Computed values

Ta4MoWO12 (C2/m) by r²SCAN (remark: doubtful: the cell and its end members may not have kept one structure) -> enthalpy of mixing ΔH_mix from the P-31m end members Ta2MoO6 and Ta2WO6 -18.81 meV/atom
Ca4AgCuN2 (Amm2), (110) slab, 7.1 Å thin film by HSE06 (remark: doubtful: it includes the strain energy of another functional's geometry) -> surface energy 1.20 J/m2
C40 titanium disilicide (P6222), (0001) slab, 10.9 Å thin film by PET-OMAD-S (machine-learned potential) -> surface energy 2.01 J/m2
Ti6V2FePt3N3 (C2/m) by rMS-RPBEl (remark: doubtful: it includes the strain energy of another functional's geometry) -> heat of formation -1.03 eV/atom
SrAu2Ag2 (I4/mmm) by PBEsol -> bulk modulus B_0 78 GPa
Y4Ga2N (I4/mmm), (001) surface, 22.3 Å film by HSE06 (remark: doubtful: it includes the strain energy of another functional's geometry) -> surface energy 0.73 J/m2
TaW4Mo5 (P4/mmm), (110) slab, 8.9 Å thin film by HSE06 -> computed E_gap 0.00 eV
Hf4GeSi (I422) by PET-OMat-S (machine-learned potential) -> bulk modulus B_0 133 GPa
HfSnGe2O8 (Imm2), (100) slab, 9.8 Å thin film by r²SCAN -> conduction band minimum below the vacuum level 5.79 eV
titanium dichloride (Fmm2), two-dimensional crystal, 4-layer by HSE06+D3 -> computed E_gap 1.34 eV
RhCoNiAl3 (P3m1), (11-20) slab, 8.2 Å thin film by LDA (remark: doubtful: it includes the strain energy of another functional's geometry) -> surface energy 1.98 J/m2
ZrTi3N4 (I4/mmm), C replacing N (next to 4 Ti and 2 Zr), 1-in-16 replacement by r²SCAN -> cell length a 4.354 Å, cell parameter along the c axis 8.667 Å, ⟨d⟩ from the doped site to its 6 NNs 2.143 Å, ΔV_atom/V_atom 0.515 %
La2Cu2O5 (Pbam), As replacing Cu, 1-in-8 replacement by optB88-vdW (remark: doubtful: it includes the strain energy of another functional's geometry) -> ΔE_sub 0.02 eV
Sr2PtCu3As4 (P-4m2) by HSE12s -> density of states within about 0.4 eV of the Fermi energy 0.329 states/eV per atom
Nb2WMo (P4/mmm), (110) slab, 9.0 Å thin film by r²SCAN -> surface energy 2.81 J/m2
Hg2Zn3Se2Te3 (Cm), neutral Te interstitial, vs. pure elements, 30 atoms/cell by r²SCAN -> energy of formation 2.15 eV
ilmenite-type calcium stannate, (10-11) slab, 18.2 Å thin film by LDA (remark: doubtful: it includes the strain energy of another functional's geometry) -> surface energy 1.56 J/m2
InGaO3 II, Cr replacing Ga, 1-in-6 replacement by r²SCAN+rVV10 -> computed largest E_g near the Fermi energy 1.125 eV [experiment: undoped InGaO3 (β-Ga2O3 type, C2/m): band gap 3.3 eV (approximate)]
Sc3IrRh2Sn3 (P-62m), (10-10) slab, 6.4 Å thin film by TM -> E_vac − E_F 3.97 eV
Ca6Pt5Au (Immm) by LDA -> density of states within about 0.4 eV of the Fermi energy 0.235 states/eV per atom
yttrium orthoaluminate (Pnma), (001) slab, 10.3 Å thin film by PBEsol -> conduction band minimum below the vacuum level 2.49 eV
alpha-Sn (Fd-3m), Co substituting for Sn, 1 in 32 by PBEsol (remark: doubtful) -> density of states within about 0.4 eV of the Fermi energy 0.279 states/eV per atom, spin polarization ratio near the Fermi energy -0.13 %, total spin magnetic moment of the cell 1.56 Bohr magnetons
Ir5Pt (Cmmm), (010) surface, 11.6 Å film by vdW-DF-cx (remark: doubtful) -> density of states within about 0.2 eV of the Fermi energy 1.262 states/eV per atom
SrCaAuSi3 (Fmmm), Ag replacing Au, 1-in-4 replacement by HSE06 -> density of states within about 0.4 eV of the Fermi energy 0.141 states/eV per atom